Calculated properties

Sn at infinite dilution in CsCl-type TiFe was studied in r²SCAN, where its E_sol(Sn_Ti) equals 0.57 eV, its E_sol(Sn_Ti) at the solubility limit equals 1.19 eV, its relaxation volume of Sn on the Ti site equals 3.9 Å^3 and its binding energy E_bind of the Sn–vacancy pair (Sn on the Ti sublattice) equals 0.31 eV.